Computed values

HISS predicts that Ag<sub>2</sub>SrTe<sub>2</sub> (I4/mmm) has a mean electron mass of 0.23 electron masses.

PET-OMat-S (machine-learned potential) predicts that a neutral Si-on-Te antisite in TaSiTe (P4/nmm) (24-atom cell, from the pure elements) (remark: doubtful: it includes the strain energy of another functional's geometry) has a defect formation energy of 1.01 eV.

LDA gives Cu<sub>2</sub>Ag<sub>2</sub>Ba<sub>2</sub>SeS<sub>3</sub> (Cm) a calculated band gap of 0.87 eV.

rVV10 gives a neutral S-on-Se antisite (S<sub>Se</sub>) in ZrSSe (P2/m) (24-atom cell, from the pure elements) a defect formation energy of -0.58 eV.